Compound	Space group	Case	Theory	Remark	Result
Si4GeC3	P-43m	+2% uniaxial strain along [111], other dimensions held	DFT-LDA	doubtful	density of states within about 0.2 eV of the Fermi level 0.103 states/eV per atom
CdSn2CuO4	P4mm, #99	-	DFT-LDA	doubtful	density of states within about 0.2 eV of the Fermi level 0.123 states/eV per atom
GeBiInTe4	I-4m2, #119	-	DFT-LDA	-	density of states within about 0.2 eV of the Fermi level 0.415 states/eV per atom
HfZrSe4	Cmmm, #65	with the lattice vectors of HfVSe4	r2SCAN meta-GGA	-	density of states within about 0.2 eV of the Fermi level 0.070 states/eV per atom
rock-salt holmium monoarsenide	-	(110) plane strained biaxially by +1.5%	DFT (PBE)	not the ground state; doubtful	density of states within about 0.2 eV of the Fermi level 8.543 states/eV per atom; spin polarisation near the Fermi level -97.33 %
Fe2PtNi	Pmm2	-1% biaxial strain in the (010) plane	r2SCAN meta-GGA	-	density of states within about 0.2 eV of the Fermi level 0.777 states/eV per atom; mean Fermi velocity 3.338 10⁵ m/s; spin polarisation near the Fermi level -64.68 %; largest spin moment on one atom 3.013 μB
PtCo3Ge2Si2	Pm	at 12 GPa	DFT-LDA	doubtful: the average over energy may be far from the value at the Fermi level itself, and can even change the other way	density of states within about 0.2 eV of the Fermi level 0.361 states/eV per atom
Ni2Cu3Al3	C2/m, #12	-	DFT (PBEsol)	-	density of states within about 0.2 eV of the Fermi level 0.348 states/eV per atom